We ran r2SCAN+U+rVV10 on InCrCl₆ (C2) (for T = 600 K) and found that its κL along a is 2.1 W/(m K), its b-axis lattice thermal conductivity is 2.0 W/(m K) and its lattice thermal conductivity along the c axis is 0.67 W/(m K). We ran DFT-r2SCAN on BaGd2Sc2O7 (P42/mnm) (at 600 K) and found that its κL along a is 2.2 W/(m K), its b-axis lattice thermal conductivity is 2.2 W/(m K) and its lattice thermal conductivity along the c axis is 2.1 W/(m K). When MoO₂F₂ (Cmcm) (for T = 300 K) is calculated with r2SCAN+rVV10, the lattice heat conductivity is 4.6 W/(m K), the monoisotopic lattice thermal conductivity is 4.6 W/(m K), the κph with boundary scattering for 100 nm grains is 4.0 W/(m K), the phononic thermal diffusivity is 1.9 mm²/s, the constant-volume volumetric heat capacity ρc_v is 2.45 MJ/(m³ K) and the Cv-weighted anharmonic phonon linewidth as % of frequency is 2.5. We ran r2SCAN+U on Mg2NbMoO6 (R3) (at 300 K) and found that its lattice heat conductivity is 8.9 W/(m K), its monoisotopic lattice thermal conductivity is 9.0 W/(m K), its κph with boundary scattering for 100 nm grains is 5.5 W/(m K), its phononic thermal diffusivity is 3.1 mm²/s, its constant-volume volumetric heat capacity ρc_v is 2.83 MJ/(m³ K) and its Cv-weighted anharmonic phonon linewidth as % of frequency is 1.7. When ZrNI (R-3m) (at 600 K) is calculated with r2SCAN+rVV10, the κL along a is 7.4 W/(m K), the b-axis lattice thermal conductivity is 7.4 W/(m K) and the lattice thermal conductivity along the c axis is 0.83 W/(m K). We ran DFT-r2SCAN on AgPtIrO₆ (P-31c) (for T = 300 K) (remark: metallic, and in good metals electrons carry most of the heat; the lattice part leaves out scattering by electrons, so may be too high) and found that its lattice heat conductivity is 9.9 W/(m K), its monoisotopic lattice thermal conductivity is 10 W/(m K), its κph with boundary scattering for 100 nm grains is 6.5 W/(m K), its phononic thermal diffusivity is 3.8 mm²/s, its constant-volume volumetric heat capacity ρc_v is 2.62 MJ/(m³ K) and its Cv-weighted anharmonic phonon linewidth as % of frequency is 1.5. We ran DFT-r2SCAN on orthorhombic LaScO3 (Pnma) (at 300 K) and found that its lattice heat conductivity is 5.2 W/(m K), its monoisotopic lattice thermal conductivity is 5.2 W/(m K), its κph with boundary scattering for 100 nm grains is 3.1 W/(m K), its phononic thermal diffusivity is 2.0 mm²/s, its constant-volume volumetric heat capacity ρc_v is 2.53 MJ/(m³ K) and its Cv-weighted anharmonic phonon linewidth as % of frequency is 2.6. We ran r2SCAN+U on LaCoSeO6 (P312) (at 300 K) and found that its κL along a is 11 W/(m K), its b-axis lattice thermal conductivity is 11 W/(m K) and its lattice thermal conductivity along the c axis is 8.1 W/(m K). When sarcopside Fe3(PO4)2 (P21/c) (at 600 K) is calculated with r2SCAN+U, the κL along a is 2.5 W/(m K), the b-axis lattice thermal conductivity is 2.7 W/(m K) and the lattice thermal conductivity along the c axis is 2.2 W/(m K). When alpha-ZnP₂O₆ (C2/c) (for T = 300 K) is calculated with DFT-r2SCAN, the lattice heat conductivity is 4.2 W/(m K), the monoisotopic lattice thermal conductivity is 4.2 W/(m K), the κph with boundary scattering for 100 nm grains is 3.5 W/(m K), the phononic thermal diffusivity is 1.8 mm²/s, the constant-volume volumetric heat capacity ρc_v is 2.32 MJ/(m³ K) and the Cv-weighted anharmonic phonon linewidth as % of frequency is 2.4. When LaCr(PO₄)₂ (P-3) (for T = 300 K) is calculated with r2SCAN+U, the lattice heat conductivity is 2.6 W/(m K), the monoisotopic lattice thermal conductivity is 2.6 W/(m K), the κph with boundary scattering for 100 nm grains is 2.3 W/(m K), the phononic thermal diffusivity is 1.1 mm²/s, the constant-volume volumetric heat capacity ρc_v is 2.28 MJ/(m³ K) and the Cv-weighted anharmonic phonon linewidth as % of frequency is 4.3. We ran DFT-r2SCAN on AgAlO₂ (P6₃/mmc) (for T = 600 K) and found that its lattice heat conductivity is 18 W/(m K), its monoisotopic lattice thermal conductivity is 18 W/(m K), its κph with boundary scattering for 100 nm grains is 14 W/(m K), its phononic thermal diffusivity is 5.3 mm²/s, its constant-volume volumetric heat capacity ρc_v is 3.45 MJ/(m³ K) and its Cv-weighted anharmonic phonon linewidth as % of frequency is 2.1. We ran r2SCAN+U on FeInF₆ (P-31c) (for T = 300 K) and found that its lattice heat conductivity is 4.7 W/(m K), its monoisotopic lattice thermal conductivity is 4.7 W/(m K), its κph with boundary scattering for 100 nm grains is 3.5 W/(m K), its phononic thermal diffusivity is 1.8 mm²/s, its constant-volume volumetric heat capacity ρc_v is 2.65 MJ/(m³ K) and its Cv-weighted anharmonic phonon linewidth as % of frequency is 3.2. We ran DFT-r2SCAN on Bi₃Al₅O₁₂ (Ia-3d) (for T = 300 K) and found that its lattice heat conductivity is 2.4 W/(m K), its monoisotopic lattice thermal conductivity is 2.4 W/(m K), its κph with boundary scattering for 100 nm grains is 2.0 W/(m K), its phononic thermal diffusivity is 0.90 mm²/s, its constant-volume volumetric heat capacity ρc_v is 2.64 MJ/(m³ K) and its Cv-weighted anharmonic phonon linewidth as % of frequency is 3.7. When CuSnIrS₄ (Imma) (for T = 600 K) is calculated with DFT-r2SCAN, the κL along a is 3.0 W/(m K), the b-axis lattice thermal conductivity is 3.7 W/(m K) and the lattice thermal conductivity along the c axis is 3.2 W/(m K). When La₂Cl₅ (P2₁/m) (for T = 300 K) is calculated with r2SCAN+rVV10, the lattice heat conductivity is 2.6 W/(m K), the monoisotopic lattice thermal conductivity is 2.6 W/(m K), the κph with boundary scattering for 100 nm grains is 1.8 W/(m K), the phononic thermal diffusivity is 1.8 mm²/s, the constant-volume volumetric heat capacity ρc_v is 1.42 MJ/(m³ K) and the Cv-weighted anharmonic phonon linewidth as % of frequency is 1.8.